Calculated properties

Q: What does rev-vdW-DF2 give for Ru(hfac)2(CO)2 adsorbed on Ru(0001) precovered with 3.8 CO per nm² (1.59 nm² cell, hfac: hexafluoroacetylacetonate)?
A: The shortest bond from adsorbate Ru to surface Ru is 2.97 angstrom, the nearest-neighbour C_ads–Ru_surf distance is 2.05 angstrom, the nearest-neighbour O_ads–Ru_surf distance is 2.13 angstrom, the longest intra-adsorbate Ru-C bond length is 2.16 angstrom, the longest intra-adsorbate C-O bond length is 1.41 angstrom and the longest intra-adsorbate Ru-O bond length is 2.23 angstrom.

Task: estimate the DFT-LDA result for the Ruddlesden-Popper form of Ba5Sn4O13 (stress-free, space group I4/mmm, the ideal Ruddlesden-Popper cell's axes a ≤ b) (remark: the same calculation in r2SCAN+rVV10 missed its lab check).
Answer: ω_soft (E ∥ a) 127 1/cm, soft phonon frequency for polarization along b 127 1/cm, soft phonon frequency for polarization along c 137 1/cm, Δε_soft/ε_ion along a 0.40, fraction of the b-axis ionic permittivity due to the soft mode 0.40 and c-axis soft-mode contribution normalized to the c-axis ionic dielectric constant 0.35

Q: What does r2SCAN+rVV10 with HSE06 band edges give for an As_i center in cubic zinc telluride (in the growth that favours it most, with chemical potentials relative to the elements of 0 eV for As) (remark: a lower state may be missing; an unsure finite-size correction; not checked against measurements)?
A: The formation energy at the VBM for charge state +3 is 2.21 eV.

Q: What does r2SCAN+rVV10 give for an Al atom (in C2H6Al; bonded to 2 C, and to 2 O of the surface) of reacted AlMe3 (split into C2H6Al (on O) and C2H6 (with CH3 from the slab, with no bond to the surface)) on α-cristobalite SiO2(101) slab carrying 4.9 OCH3 per nm² of surface (coverage 0.61 per nm²) (remark: other products may be lower)?
A: The internuclear distance of the aluminum-carbon bond is 1.96 angstrom, the shortest adsorbate–surface Al–O distance is 1.75 angstrom, the d_max(Al–O) to the surface is 2.04 angstrom and the height h above the top non-H atom of the adsorbate-free slab is 0.0 angstrom.

Task: estimate the r2SCAN on r2SCAN+rVV10 geometries result for HfS2, P-3m1 phase, with 11.1% of Hf replaced by Ta (1.7 × 10^21 cm^-3) (bulk layered crystal, periodic array of neutral dopants, at the undoped r2SCAN+rVV10 lattice) (remark: the same calculation in HSE06 missed its lab check).
Answer: relative shift in the optical (conductivity) effective mass caused by the spin–orbit interaction (undoped host, rigid-band model, matched electron concentration) 0.0 %

Q: What does r2SCAN ΔSCF on r2SCAN+rVV10 geometries give for an S atom (bonded to H and C, and to Si of the surface) of intact adsorbed EtSH on bare 4H-SiC(11-20) (coverage 0.93 per nm²) (remark: not checked against measurements; at best metastable, as a reacted form is lower)?
A: The shift in sulfur 2p3/2 binding energy from that of sulfur bonded to hydrogen and carbon in ethanethiol vapour is 0.56 eV, the initial-state part of the S 2p3/2 shift (relative to S bonded to H and C in gaseous EtSH) is 2.78 eV and the final-state (screening) part of the S 2p3/2 shift (relative to S bonded to H and C in gaseous EtSH) is -2.22 eV.

Q: What does HSE give for a nearest-neighbor V_Al–Hf_Al pair in θ-aluminium oxide (charge +1, spin 3/2, on the Al site with 4 O at a mean 1.77 Å and the Al site with 4 O at a mean 1.77 Å, about Cs symmetry, nucleus: O with 3 Al at 1.76 to 1.89 Å, 2.46 Å from the atom with the most spin, mean of 2 alike) (remark: the ground state is unsure)?
A: The spin-up minus spin-down p occupation in the atom's PAW sphere is 0.090 electrons.

Q: What does rev-vdW-DF2//r2SCAN+rVV10 give for the reaction C3H8(g) → CH(CH3)2* + H* (dissociative adsorption; CH(CH3)2 goes to the In adatom and H to the N rest atom) at an adatom and the nearest rest atom (bare In and bare N) on clean InN(000-1)-2×2 with In adatoms (1.30 nm² cell) (remark: not checked against measurements)?
A: The adsorption energy before reaction (negative if bound) is -0.32 eV and the reaction energy ΔE, separated reactants → product is -2.04 eV.